Calculated properties

| crystal | system | method | remark | result |
|---|---|---|---|---|
| the gas-phase ligand exchange Mo(CH2CHCH2)Cp(CO)2 + BCl3 → MoCpCl(CO)2 + BCl2CH2CHCH2 | - | PW6B95-D3(BJ)//ωB97X-D3(BJ) | not checked against measurements | ΔHTS (298 K, singlet, step 2 of 2, vs. separated reactants) 36.5 kJ mol⁻¹ |
| HI(ad) → H(ad) + I(ad) on the Si-terminated tetragonal MoSi2(112) slab pre-dosed with 6.5 I per nm² | A = 1.24 nm² | harmonic transition-state theory on RPBE//rev-vdW-DF2 | the surface itself rearranges; the layer rearranges into a lower form than its reference; the layer rearranges into a higher form than its reference, and a lower one may exist; the layer has a lower arrangement that the search missed | common logarithm of the rate constant of the back reaction in s⁻¹ per site, at 300 °C and unit coverages 7.8 |